Formula & Space group & Theory & Result \\
\hline
MnRh5Ir2 & I4/mmm & r2SCAN & ρλ product along the least favorable axis 10.3 ×10⁻¹⁶ Ω m²; transport spin polarisation 22 % \\
Na3Dy2HoS6 & C2/m, No. 12 & r2SCAN & electron effective mass for density of states calculations 1.4 mₑ; effective density of states in the conduction band at room temperature 4.1e+19 per cm³; E_CB2 − E_CB1 0.42 eV; hole effective mass 1.0 mₑ; valence-band density-of-states effective mass 2.0 mₑ; effective density of states in the valence band at room temperature 7e+19 per cm³ \\
Sc2RhGa3 & Fmmm, No. 69 & r2SCAN & number of electrons in occupied 3d states per Sc atom 1.8; occupied Sc 3d band centre relative to EF -2.20 eV; number of electrons in occupied 4d states per Rh atom 8.4; occupied Rh 4d band centre relative to EF -2.57 eV; number of electrons in occupied 4s states per Ga atom 1.1; occupied Ga 4s band centre relative to EF -6.99 eV \\
Sr2InIO6 & C2/m & r2SCAN & Bader partial charge averaged over Sr sites 1.64 e; Bader partial charge averaged over In sites 1.95 e; Bader partial charge averaged over I sites 2.59 e; Bader partial charge averaged over O sites -1.30 e \\
La2NiSi3 & P6/mmm, No. 191 & r2SCAN & average interband ε₂ between 800 and 2500 nm 20 \\
TlCuAsSe3 & P21/m & r2SCAN+rVV10 & plasma frequency 2.06 eV; √⟨v_F²⟩ 3.26 ×10⁵ m/s; ρ0λ product 39.0 ×10⁻¹⁶ Ω m²; minimum plasma energy ħω_p 1.02 eV; ωp,max 2.56 eV; ρ0λ along the best axis 25.9 ×10⁻¹⁶ Ω m² \\
TiRuGa & I4mm & r2SCAN & free-carrier plasma energy without interband screening 2.42 eV; smallest principal Drude plasma energy ħω_p 2.37 eV; energy of the lowest plasmon mode 19.08 eV; solar absorptance of an opaque sample 50 %; T_lum (film thickness 10 nm) 20 %; hyperbolic spectral bandwidth Δ(ħω) 0.00 eV \\
Hf2Ti3Sn & Fmmm, No. 69 & r2SCAN & number of electrons in occupied 5p states per Sn atom 3.2; occupied Sn 5p band centre relative to EF -3.23 eV \\
PaPtCu & P63/mmc, No. 194 & r2SCAN & Pa-6d N(EF) per eV per Pa atom 0.48; Pa-5f N(EF) per eV per Pa atom 1.07; Pt-5d N(EF) per eV per Pt atom 0.084; Cu-3d N(EF) per eV per Cu atom 0.034 \\
Ti4Rh2In5 & P2/m & r2SCAN & density of states at the Fermi level 0.38 per eV per atom \\
RbAlH2 & Pnma, No. 62 & r2SCAN & Bader partial charge averaged over Rb sites 0.81 e; Bader partial charge averaged over Al sites 0.81 e; Bader partial charge averaged over H sites -0.81 e \\
BiSb3 & R-3m, No. 166 & r2SCAN+rVV10 & B/G 1.64; longitudinal sound velocity 3.02 km/s; shear wave velocity 1.75 km/s; mean sound speed 1.94 km/s; T_Debye 182 K; amorphous limit of the lattice thermal conductivity 0.36 W/m·K \\
Ag5PtCl12 & P-1, No. 2 & r2SCAN+rVV10 & electron effective mass m* 5.40 mₑ \\
MgNiCu2 & I4/mmm, No. 139 & r2SCAN & EFG Vzz (Mg) 0.43 ×10²¹ V/m²; magnesium electric field gradient (EFG) asymmetry parameter 0.00; Mg NQCC (absolute value) 2.09 MHz; highest nuclear quadrupole resonance frequency of magnesium 0.626 MHz; EFG Vzz (Ni) -2.46 ×10²¹ V/m²; nickel electric field gradient (EFG) asymmetry parameter 0.00 \\
CeSc2WO8 & Cmmm & r2SCAN + spin-orbit coupling & hole-band spin splitting 0.00 meV; VB spin-splitting coefficient α 0.00 eV Å; spin splitting of the conduction band 0.00 meV; spin-splitting strength α in the conduction band 0.00 eV Å \\
Ti3SnC2 MAX phase & P63/mmc, No. 194 & r2SCAN & mean Bader atomic volume of titanium 9.1 Å³; mean Bader atomic volume of tin 25.6 Å³; mean Bader atomic volume of carbon 13.3 Å³ \\